1. orthorhombic Ti2Ru3Ge (Cmmm): DFT (r2SCAN) absorption of a small sphere in water (400 to 700 nm) 6.0 μm²/μm³, absorption of a small sphere in water (700 to 1350 nm) 1.8 μm²/μm³
2. tetragonal Ru2AlSi (P4/mmm): DFT (r2SCAN) absorption of a small sphere in water (400 to 700 nm) 10 μm²/μm³, absorption of a small sphere in water (700 to 1350 nm) 16 μm²/μm³